First-principles data

N on O's site in amorphous Ga2O3, at an O site originally bonded to Ga at 1.82 Å, Ga at 1.84 Å, Ga at 1.89 Å, Fermi level at the conduction band minimum, against ½N2 and ½O2 by DD-PBE0 (remark: a learned potential made the glass; not checked against measurements, and a related check on crystals missed; a single hole may be bound too weakly; one site in one model) -> defect formation energy, q = 0 4.72 eV